[r2SCAN meta-GGA] Heusler Pd2MnAl (Fm-3m, no. 225), (111)-oriented surface, Pd termination above Al: vacuum work function = 4.43 eV
[r2SCAN meta-GGA] Ca2NiSn6 (Amm2), (001) surface, ending in Ca over Sn: vacuum work function = 2.48 eV
[r2SCAN meta-GGA] Ca2Pd2Si (Fdd2), (010) surface, ending in Ca over 2 Pd: vacuum work function = 2.59 eV
[r2SCAN meta-GGA] MgTi4N5 (Immm, no. 71), (011)-oriented surface, N termination above Ti, N, Ti, N, Ti, N and Ti: vacuum work function = 3.91 eV
[r2SCAN meta-GGA] Nb6Zn7 (R-3m, no. 166), (0001)-oriented surface, Nb termination above Zn: vacuum work function = 3.93 eV
[r2SCAN meta-GGA] CaCu2Ge2 (I4/mmm), (101) surface, ending in Ca over Cu: vacuum work function = 2.22 eV
[r2SCAN meta-GGA] Sr3In5 (Cmcm), (001) surface, ending in SrIn over Sr: vacuum work function = 3.08 eV
[r2SCAN meta-GGA] Sr3Cu2Ga4 (C2/m, no. 12), (20-1)-oriented surface, Cu termination above Ga: vacuum work function = 3.67 eV
[r2SCAN meta-GGA] Ti4Cu2O (Fd-3m, no. 227), (110)-oriented surface, half a layer of Cu termination above Ti3Cu2O: vacuum work function = 3.90 eV
[r2SCAN meta-GGA] Ba2Pt2Ag (Immm, no. 71), (101)-oriented surface, Ag termination above Ba: vacuum work function = 3.12 eV
[r2SCAN meta-GGA] SrGaGe (P63/mmc, no. 194), (0001)-oriented surface, Ge termination above Ga: vacuum work function = 4.83 eV
[r2SCAN meta-GGA] Pd5AgP (P4/mmm, no. 123), (101)-oriented surface, Pd termination above Pd and AgP: vacuum work function = 4.54 eV